Simulation summary

orthorhombic BaAu2 [Pnma]; DFT (PBE); density 9.74 g/cm³; energy above competing phases 145 meV/atom; cohesive energy 3.27 eV/atom; states at Fermi level 0.25 per eV per atom
trigonal Ta3Mn3C [P-31m]; DFT (r2SCAN); density 11.02 g/cm³; energy above competing phases 243 meV/atom; cohesive energy 5.98 eV/atom; states at Fermi level 0.57 per eV per atom
trigonal Cs2TlCl3 [P-3m1]; r2SCAN+rVV10; formation energy -1.95 eV per atom
hexagonal Lu2PtAl3 [P63/mmc]; DFT (r2SCAN); volume 18.3 Å³ per atom
monoclinic KCr2F6 [Cm]; hybrid DFT (HSE06); band gap by HSE06 1.54 eV
Sr3MgNb2O9 [P-3m1]; DFT (r2SCAN); density 5.32 g/cm³; cohesive energy 6.24 eV/atom [expt.: density 5.378 g/cm³ (hexagonal perovskite, ceramic, X-ray density)]
GdBO3 [Pnma]; r2SCAN+rVV10; shear modulus 59 GPa; Young's modulus 155 GPa
cubic NaCr2H6 [Fm-3m]; DFT (r2SCAN); largest atomic moment 2.48 μB; magnetisation 0.00 T; size of the spin polarisation at Fermi level 0.0 %; lead of parallel spins over the best other order -7.9 meV per magnetic atom
cubic Zr3O4 [I-43d]; DFT (PBE); calculated band gap 0.00 eV
cubic SrTl3 [Pm-3m]; the RPA on formation and cohesion (on PBEsol's orbitals); cohesive energy by the RPA 2.24 eV per atom; formation energy by the RPA -0.27 eV per atom
hexagonal Na2SrCu2As2 [P63/mmc]; DFT (r2SCAN); volume 20.8 Å³ per atom
tetragonal CsMnTe2 [I-4m2]; hybrid DFT (HSE06); net magnetic moment 1.00 μB per atom
VSeI [P-3m1]; r2SCAN+rVV10; net magnetic moment 0.00 μB per atom
NaMnO2 [Cmcm]; r2SCAN+rVV10; shear modulus 24.4 GPa; Young's modulus 64.8 GPa
TaHS2 [Cm]; r2SCAN+D3; calculated band gap of a free layer 1.45 eV
trigonal Ne2Tl2Ca7O8 [P-3m1]; r2SCAN+rVV10; volume 16.1 Å³ per atom
orthorhombic BaHfSe3 [Pnma], gap: G0W0, wavelength: 589, thickness: 500; r2SCAN+rVV10 with independent particles and G0W0's gap, at long wavelengths; long-wave refractive index by independent particles 2.68; long-wave birefringence by independent particles 0.166
NbMnBe [Cmcm]; DFT (r2SCAN); volume 13.0 Å³ per atom
trigonal SrCoRh2O6 [P312]; r2SCAN+U; formation energy -1.53 eV per atom
tetragonal LaCoPd4 [P4/mmm]; DFT (PBE); net magnetic moment 0.00 μB per atom
tetragonal Cs2MgI2Br2 [I4/mmm]; the RPA on the volume (on PBEsol's orbitals); volume by the RPA 39.12 Å³ per atom
hexagonal NaBa2Ag6 [P6/mmm]; DFT (r2SCAN); formation energy -0.18 eV per atom
tetragonal ZrCuSiAs [P4/nmm]; DFT (r2SCAN); formation energy -0.68 eV per atom
monoclinic FeNbO4 [P2/c]; r2SCAN+rVV10; largest atomic moment 3.86 μB; magnetisation 0.00 T; lead of parallel spins over the best other order -25.9 meV per magnetic atom